DFT results

DFT-r2SCAN predicts that Li4N6PbSnSr3 (Cm, #8) has a mass density of 5.222 g/cc, a mean NN distance of 2.140 angstrom, an a of 6.199 angstrom, a unit-cell edge length b of 11.00 angstrom, a c-axis length of 6.547 angstrom and a cell angle beta (conventional cell) of 93.85 degrees. PET-OMat-S (machine-learned potential) predicts that HfNb5 (C2/m, #12) (-1.5% strain along [100], no Poisson relaxation) has a strain energy Es of 2.636 meV per atom and a uniaxial stress (tension positive) of -3.019 GPa. DFT-r2SCAN gives La2Zn3Al (Cm) a cell volume per atom of 22.6 Å³ per atom. HISS predicts that A15 V3Ir (Pm-3n) (+2.25% shear strain between [001] and [110]) has a frequency of the lowest Γ-point optical mode (negative values denote imaginary frequencies) of 151.1 cm-1. DFT-HSE06 predicts that TiNbRu2 (P4/mmm) has a theoretical band gap of 0.00 eV. DFT-PBEsol gives LaFeSi3 (I4mm) a cell volume per atom of 16.6 Å³ per atom. DFT-r2SCAN predicts that CuPd5Ti2 (I4/mmm, #139) (-3.6% equibiaxial strain in (001), other strain components zero) (remark: without LO-TO splitting) has a highest optical phonon frequency at Γ of 288 cm-1. DFT-HSE06 predicts that Ta2V3Cu (R-3m) has a c33 of 385.4 GPa, a c44 of 84.24 GPa, a Poisson's ratio (Voigt–Reuss–Hill average) of 0.322, a speed of sound (longitudinal, polycrystalline) of 5.391 km s⁻¹, a polycrystalline shear wave velocity of 2.762 km s⁻¹ and a θD from elastic constants of 377.6 K. Measurements on OZn (P63mc) find a band gap of 3.3 eV (298 K). HSEsol gives OZn a theoretical band gap of 2.37 eV. DFT-r2SCAN predicts that Bi2O2Te (I4/mmm) has a cell volume per atom of 20.4 Å³ per atom. DFT-PBEsol gives Ca2ScAg3 (P4/mmm) (remark: without LO-TO splitting) a highest optical phonon frequency at Γ of 187 cm-1. DFT-PBEsol gives CsKNa2Te2 (P4mm, #99) a c13 of 13.56 GPa, a c33 of 24.44 GPa, a c44 of 6.37 GPa, a Poisson's ratio (Voigt–Reuss–Hill average) of 0.300, a speed of sound (longitudinal, polycrystalline) of 2.803 km s⁻¹ and a polycrystalline shear wave velocity of 1.497 km s⁻¹. DFT-HSE06 gives Al2As2N3P (Pmm2, #25) (remark: doubtful: it includes the strain energy of another functional's geometry) a formation energy per atom of 0.04 eV atom⁻¹. HSEsol gives NiAu3 (I4/mmm) (remark: doubtful) an average electron speed at the Fermi level of 9.108 10⁵ m/s. DFT-r2SCAN predicts that CdCu2S2SnTe2 (Fmm2, #42) has a formation energy per atom of -0.36 eV atom⁻¹. DFT-HSE06 gives CaMnCoP2 (I-4m2) a frequency of the lowest Γ-point optical mode (negative values denote imaginary frequencies) of 195.4 cm-1.